Computed values

Crystal & Case & Method & Remark & Trap level E_t(+3/+2) referenced to E_V of orthorhombic HfO2 [eV] \\
\hline
O vacancy with added N near the interface of orthorhombic HfO2(100) on amorphous SiO2 & 0.7 Å beyond interface 1, inside orthorhombic HfO2 & HSE & one site in one model; the defect moves or rebonds away from this site; includes a wider rearrangement of the stack; this method missed its lab check & 2.27 \\